{"compound": "tetragonal Mg8Bi", "space_group": "I4/mmm", "system": "(100) facet, slab thickness = 9.7 Å", "method": "DFT (PBEsol)", "work function [eV]": 3.5}
{"compound": "monoclinic Rb3NbSeSTe2", "space_group": "Cm", "method": "MS1", "electron effective mass [electron masses]": 1.09}
{"compound": "cubic In6Ga2PtO8", "space_group": "Fm-3m", "system": "Tl substituting for In, 1/12 substitution", "method": "r2SCAN+rVV10", "remark": "doubtful: it includes the strain energy of another functional's geometry", "substitution energy [eV]": 1.5}
{"compound": "hexagonal NbW3S4Se4", "space_group": "P-6m2", "system": "neutral S-site vacancy (next to 3 W), 36-site supercell", "method": "GFN1-xTB (tight binding)", "remark": "doubtful: it relaxed to a cell whose proportions differ from the given one's by over 8%", "density of states within about 0.4 eV of the Fermi level [states/eV per atom]": 0.403}
{"compound": "monoclinic Ni4AuAgIn6", "space_group": "P2/m", "system": "neutral Au on the In site (next to 1 Ag, 1 Au, 3 In and 4 Ni), 36-site supercell", "method": "DFT (PBEsol)", "density of states within about 0.4 eV of the Fermi level [states/eV per atom]": 0.486}
{"compound": "trigonal KIrS2", "space_group": "P-3m1", "system": "(11-20) facet, slab thickness = 14.7 Å", "method": "hybrid DFT (HSE06)", "theoretical band gap [eV]": 1.5}
{"compound": "monoclinic Pt5Sn", "space_group": "C2/m", "system": "(100) facet, slab thickness = 16.7 Å", "method": "hybrid DFT (HSE06)", "density of states within about 0.2 eV of the Fermi level [states/eV per atom]": 0.643}
{"compound": "trigonal CaMg2AsSb", "space_group": "P3m1", "system": "(11-20) facet, slab thickness = 6.7 Å", "method": "DFT-LDA", "electron affinity [eV]": 3.9}
{"compound": "SrCuFeCoF8", "space_group": "Cmm2", "method": "DFT (r2SCAN)", "remark": "doubtful: it includes the strain energy of another functional's geometry", "formation energy [eV per atom]": -2.6}
{"compound": "tetragonal MgLa2YO", "space_group": "P4/mmm", "method": "TM", "density of states within about 0.4 eV of the Fermi level [states/eV per atom]": 0.858}
{"compound": "tetragonal Hf3Zn2", "space_group": "P4/mmm", "system": "(101) facet, slab thickness = 9.5 Å", "method": "hybrid DFT (HSE06)", "density of states within about 0.2 eV of the Fermi level [states/eV per atom]": 0.574}
{"compound": "rhombohedral Zr2V3W", "space_group": "R-3m", "system": "neutral Zr on the vanadium site, supercell size: 24 atoms, reference: pure elements", "method": "r2SCAN+D3(BJ)-ATM+SOC", "remark": "doubtful: it includes the strain energy of another functional's geometry", "formation energy [eV]": 0.8}